silicon dangling bond with two N neighbors and one O neighbor, near the interface between Si(001) and Si4O5N2, 1.9 Å into the amorphous Si4O5N2 from interface 1, total charge 0, reaction: Si• + H2S → Si-SH + H; HSE (remark: one path at one site in one model; not checked against measurements); energy of the initial state relative to the neutral dangling bond alone and H2S in the gas: 0.08 eV; energy of the transition state relative to the neutral dangling bond alone and H2S in the gas: 0.72 eV; energy of the final state relative to the neutral dangling bond alone and H2S in the gas: 0.69 eV